DFT results

| Crystal | Space group | System | Functional | Remark | Result |
|---|---|---|---|---|---|
| C$_3$H$_6$CrN$_2$O$_6$ | No. 11 | - | rVV10 | - | lowest Γ-point phonon frequency excluding acoustic modes (imaginary reported as negative) -31.36 cm⁻¹ |
| InNiAuAg | No. 156 | - | DFT (r2SCAN) | - | lowest Γ-point phonon frequency excluding acoustic modes (imaginary reported as negative) 52.26 cm⁻¹ |
| tetragonal CHN | - | under 0.5 GPa pressure | DFT-LDA | - | lowest Γ-point phonon frequency excluding acoustic modes (imaginary reported as negative) 281.9 cm⁻¹ |
| Nb3VSe10 | Pm | - | PET-MAD-S 1.6+D3(BJ) (machine-learned potential) | - | lowest Γ-point phonon frequency excluding acoustic modes (imaginary reported as negative) 11.71 cm⁻¹ |
| AuCrZr$_2$ | No. 123 | - | MACE-MPA-0 (machine-learned potential) | - | lowest Γ-point phonon frequency excluding acoustic modes (imaginary reported as negative) 79.20 cm⁻¹ |
| C$_3$Cl$_3$BrN$_2$S$_3$ | No. 11 | - | rVV10 | - | lowest Γ-point phonon frequency excluding acoustic modes (imaginary reported as negative) 42.91 cm⁻¹ |
| Ir2B3 | P63/mmc | - | HSE03 | - | lowest Γ-point phonon frequency excluding acoustic modes (imaginary reported as negative) 77.76 cm⁻¹ |
| Rh$_3$Nb$_2$ | No. 71 | - | PET-MAD-S 1.6 (machine-learned potential) | - | lowest Γ-point phonon frequency excluding acoustic modes (imaginary reported as negative) 84.14 cm⁻¹ |
| La3Ni2N6 | I4/mmm | - | PET-MAD-S 1.6 (machine-learned potential) | not the ground state | lowest Γ-point phonon frequency excluding acoustic modes (imaginary reported as negative) 84.66 cm⁻¹ |
| Sn$_2$Ni$_2$NbY | No. 160 | - | MACE-MPA-0 (machine-learned potential) | - | lowest Γ-point phonon frequency excluding acoustic modes (imaginary reported as negative) 98.79 cm⁻¹ |
| Ba2Au3Al4As | P-4m2 | - | PET-MAD-S 1.6 (machine-learned potential) | - | lowest Γ-point phonon frequency excluding acoustic modes (imaginary reported as negative) 52.62 cm⁻¹ |
| AgNi$_2$Pd$_4$Co | No. 99 | - | EAM (force field) | - | lowest Γ-point phonon frequency excluding acoustic modes (imaginary reported as negative) 53.65 cm⁻¹ |
| Ni$_{15}$Mn | No. 221 | - | MEAM (force field) | - | lowest Γ-point phonon frequency excluding acoustic modes (imaginary reported as negative) -107.0 cm⁻¹ |
| potassium trisulfide | No. 36 | uniaxial strain ε = +0.8% along [100] | DFT (PBEsol) | - | lowest Γ-point phonon frequency excluding acoustic modes (imaginary reported as negative) 62.18 cm⁻¹; mean electronic dielectric constant ε$_∞$ 4.358; orientationally averaged refractive index in the long-wavelength limit 2.088 |
| NiCoNb | No. 63 | - | MACE-MPA-0 (machine-learned potential) | - | lowest Γ-point phonon frequency excluding acoustic modes (imaginary reported as negative) 99.84 cm⁻¹ |
| C4Br2F6Te | C2/c | - | rVV10 | - | lowest Γ-point phonon frequency excluding acoustic modes (imaginary reported as negative) 23.01 cm⁻¹ |
| Ga$_2$Pt$_2$La | No. 129 | - | DFT (PBEsol) | - | lowest Γ-point phonon frequency excluding acoustic modes (imaginary reported as negative) 51.39 cm⁻¹ |
| W$_3$VZr$_2$ | No. 123 | - | MACE-MPA-0 (machine-learned potential) | - | lowest Γ-point phonon frequency excluding acoustic modes (imaginary reported as negative) 55.38 cm⁻¹ |
| Ti3Fe4 | I4/mmm | - | MACE-MPA-0 (machine-learned potential) | - | lowest Γ-point phonon frequency excluding acoustic modes (imaginary reported as negative) 99.34 cm⁻¹ |
| Cd$_5$TiSc$_4$ | No. 123 | - | MACE-MPA-0 (machine-learned potential) | - | lowest Γ-point phonon frequency excluding acoustic modes (imaginary reported as negative) 53.93 cm⁻¹ |
| Al$_4$FeY$_2$Ge$_2$ | No. 139 | - | SevenNet-0 (machine-learned potential) | - | lowest Γ-point phonon frequency excluding acoustic modes (imaginary reported as negative) 64.11 cm⁻¹ |
| ZnHgCdS$_3$ | No. 156 | - | DFT-LDA | - | lowest Γ-point phonon frequency excluding acoustic modes (imaginary reported as negative) 20.04 cm⁻¹ |
| TlNa$_2$AsO$_4$ | No. 121 | - | SevenNet-l3i5 (machine-learned potential) | - | lowest Γ-point phonon frequency excluding acoustic modes (imaginary reported as negative) 49.23 cm⁻¹ |
| Zr4Fe7Ge6 | Im-3m | - | MACE-MPA-0 (machine-learned potential) | - | lowest Γ-point phonon frequency excluding acoustic modes (imaginary reported as negative) 80.73 cm⁻¹ |